Calculated properties

Task: estimate the r2SCAN shifted to the HSE06 gap result for orthorhombic KLiMoO4·H2O (Pbca).
Answer: refractive index at 589 nm (along a) 1.76, refractive index at 589 nm (along b) 1.79 and refractive index at 589 nm (along c) 1.75

Q: What does r2SCAN+rVV10 shifted to the HSE06 gap give for monoclinic InAlF6 (C2/m)?
A: The refractive index at 589 nm (along b) is 1.44, the refractive index at 589 nm (at 33° from c) is 1.46 and the refractive index at 589 nm (at 46° from a) is 1.49.